Computed values

Within r²SCAN, a Zn atom (bonded to 4 O; 3.42 Å from the defect) at an O vacancy holding one H (charge +1; as H on metal; the missing O was bonded to 2 In and 1 Zn; nearest metals In at 2.1 Å, In at 2.1 Å, Zn at 2.3 Å, Ga at 2.9 Å and Zn at 3.1 Å) in amorphous InGaZnO$_{4}$ (a-InGaZnO$_{4}$) (remark: such values missed their lab check; a learned potential made the glass; the structure isn't a minimum in HSE06) is found to have a quadrupole coupling C_Q of ⁶⁷Zn of 17.2 MHz and a field-gradient asymmetry η of 0.86. Within DD-PBE0 on HSE06 geometries, the C$_{Si}$-C$_{Si}$ complex in alpha-quartz silicon dioxide in P3$_{2}$21 (charge +1, spin 1/2, about C1 symmetry, nucleus: C with 3 O at 1.20 to 1.34 Å, part of the defect, 2.62 Å from the atom with the most spin) is found to have an isotropic ¹³C hyperfine coupling a of -0.09 MHz, an axial ¹³C hyperfine coupling b (A∥ = a + 2b) of 0.94 MHz and a net spin on the atom (in its Voronoi cell) of -0.001 electrons.